Simulation summary

formula	case	theory	remark	result
As vacancy near the Al2O3/Ga-terminated GaAs(001) interface	4.7 Å into the GaAs from interface 1, the upper cation-terminated (001) face of GaAs against Al2O3, at a site bonded to 4 Ga	hybrid DFT (HSE06)	one site in one model; the defect moves or rebonds away from this site	net spin moment (charge state -3) 0.00 μB; shortest distance across the vacancy, Ga-Ga (charge state -3) 2.43 Å
Al2O3/4H-SiC(0001) interface with one nearby Si atom replaced by C	0.6 Å into the 4H-SiC from interface 2, the C face, (000-1), of 4H-SiC against Al2O3, at a site bonded to 4 C	hybrid DFT (HSE06)	one site in one model	net spin moment (charge state -1) 1 μB; length of the C atom's shortest bond, to C (charge state -1) 1.583 Å; intrinsic atomic orbital (IAO) charge of the C atom (charge state -1) 0.10 e; largest Hirshfeld spin of one atom, on C (charge state -1) 0.62 μB
an S vacancy with added NH near the interface of amorphous SiO2 on monolayer MoS2	1.5 Å into the monolayer MoS2 from interface 1	HSE06+D3(BJ)	one site in one model	net spin moment (charge state 0) 0.00 μB
O vacancy with 2 N in place of 2 O beside it near the interface of amorphous Al2O3 on β-Ga2O3(-201)	1.1 Å into the β-Ga2O3 from interface 1	hybrid DFT (HSE06)	one site in one model; involves a charge at which two N have bonded as N2 or its anion; the defect moves or rebonds away from this site	net spin moment (charge state +5) 1 μB; largest Hirshfeld spin of one atom, on N (charge state +5) 0.42 μB
interstitial O near the interface of Al2O3 on cation-terminated In0.5Ga0.5As(001)	6.0 Å into the In0.5Ga0.5As from interface 2, the lower cation-terminated (001) face of In0.5Ga0.5As against Al2O3, bonded to 1 As + 1 Ga + 1 In at charge +2, bonded to 2 Ga + 2 In at charge -2	hybrid DFT (HSE06)	one site in one model	net spin moment (charge state 0) 0.00 μB; length of the O atom's shortest bond, to As (charge state 0) 1.751 Å; intrinsic atomic orbital (IAO) charge of the O atom (charge state 0) -0.82 e
one Se atom on a free-standing hexagonal BN monolayer with one N atom and its three nearest neighbours removed and each of the 6 pore-edge atoms saturated by one H	at the transition state for passing through	r²SCAN+rVV10	-	net spin moment 0.00 μB
O vacancy with 2 N in place of 2 O beside it near the interface of Al2SiO5 on GaN(0001)	0.8 Å into the amorphous Al2SiO5 from interface 1, the Ga face, (0001), of GaN against Al2SiO5	hybrid DFT (HSE06)	one site in one model; its depth differs with its charge	net spin moment (charge state +1) 1 μB; largest Hirshfeld spin of one atom, on N (charge state +1) 0.70 μB
1T-PtSe2 (monolayer, free-standing), defect: S adatom	-	hybrid DFT (HSE06)	such sites, shapes and spins missed their lab check	net spin moment (charge 0) 0.0 μB; distance from the S atom to its nearest neighbour, Se (charge 0) 2.14 Å; Bader charge of the S atom (charge 0) -0.25 e; net spin moment (charge -1) 1 μB; distance from the S atom to its nearest neighbour, Se (charge -1) 2.13 Å; height of the S atom above the sheet's outer atomic plane (charge -1) 1.90 Å
O-vacancy defect near the SiO2/Si0.25Ge0.75(001) interface, Si0.25Ge0.75 strain-free	5.6 Å into the amorphous SiO2 from interface 2, at a site bonded to 2 Si	hybrid DFT (HSE06)	one site in one model	net spin moment (charge state 0) 0.00 μB; shortest distance across the vacancy, Si-Si (charge state 0) 2.45 Å
additional titanium atom in an amorphous Si-rich SiN:H matrix with 13 atomic percent hydrogen	charge 0, mean over cells' lowest sites	DFT (r2SCAN)	the glass is a bond-switching model	net spin moment 1 μB
V_N–O complex near the Si(001)/Si2N2O interface	0.2 Å into the Si from interface 1	hybrid DFT (HSE06)	one site in one model	net spin moment (charge state +1) 0.00 μB; length of the O atom's shortest bond, to Si (charge state +1) 1.716 Å; intrinsic atomic orbital (IAO) charge of the O atom (charge state +1) -0.80 e
substrate-free 1L-InSe with one adsorbed S atom	-	hybrid DFT (HSE06)	such sites, shapes and spins missed their lab check	net spin moment (charge +1) 1 μB; distance from the S atom to its nearest neighbour, Se (charge +1) 2.15 Å; Bader charge of the S atom (charge +1) -0.56 e; net spin moment (charge 0) 0.0 μB; distance from the S atom to its nearest neighbour, Se (charge 0) 2.19 Å; Bader charge of the S atom (charge 0) -0.65 e
H-decorated C_Si near the interface of SiO2 on 4H-SiC(11-20)	2.3 Å into the 4H-SiC from interface 1	hybrid DFT (HSE06)	one site in one model	net spin moment (charge state -1) 0.00 μB
an O vacancy near the interface of GeO2 on Ge(001)	0.9 Å into the amorphous GeO2 from interface 2, at a site bonded to 2 Ge	hybrid DFT (HSE06)	one site in one model	net spin moment (charge state +2) 0.00 μB; shortest distance across the vacancy, Ge-Ge (charge state +2) 4.04 Å
oxygen interstitial near the heterointerface of an amorphous HfO2 film on amorphous Al2O3	3.1 Å into the amorphous HfO2 from interface 1, bonded to 2 Hf + 1 O at charge +2, bonded to 3 Hf at charge -2	hybrid DFT (HSE06)	one site in one model; the defect moves or rebonds away from this site	net spin moment (charge state -1) 1 μB; length of the O atom's shortest bond, to Hf (charge state -1) 2.199 Å; intrinsic atomic orbital (IAO) charge of the O atom (charge state -1) -0.63 e; largest Hirshfeld spin of one atom, on O (charge state -1) 0.49 μB
O dangling bond (backed by one Si) with Cl in place of the O near the interface of SiO2 on Si(001) (model 2)	3.8 Å into the amorphous SiO2 from interface 2	hybrid DFT (HSE06)	one site in one model	net spin moment (charge state 0) 0.00 μB; length of the Cl atom's shortest bond, to Si (charge state 0) 2.023 Å; intrinsic atomic orbital (IAO) charge of the Cl atom (charge state 0) -0.28 e